1. Ca3Ga2As4 (C2/c): GGA-PBEsol (remark: doubtful) static permittivity 23
2. MoCo₂B₂ (No. 139): r²SCAN resistivity times mean free path, ρλ (along c) 4.940 10⁻¹⁶ Ω m²
3. ZrTi₂Se₆ (No. 148), +4.5% isotropic strain within the (0001) plane: rVV10 density of states within about 0.2 eV of the Fermi level 0.457 states/eV per atom, energy relative to the unstrained cell 32.10 meV/atom, mean in-plane stress, positive in tension 4.663 GPa
4. Ta8CoSi3 (P422): GGA-PBEsol (remark: without LO-TO splitting) top optical phonon 444 cm⁻¹
5. Nb₃IrNi₂ (No. 123), lattice parameters set to Nb₃IrPt₂ values: GGA-PBEsol computed band gap 0.0 eV
6. ordered Ge₀.₅Si₅.₅C (No. 160), uniaxial strain ε = -2.4% along [0001]: r²SCAN lattice constant a 3.672 Å, lattice constant c 61.91 Å, density 2.795 g/cm³, mean distance to the nearest neighbour 2.158 Å, shortest distance from Ge to its first shell of neighbours 2.292 Å, longest distance from Ge to its first shell of neighbours 2.334 Å
7. ordered Al₀.₅In₀.₅SiS₃ (No. 8), uniaxial strain ε = +2.4% along [100]: rVV10 computed smallest direct gap 1.584 eV
8. Ba₂LaAuO₆ (No. 225): r²SCAN energy of formation -2.3 eV per atom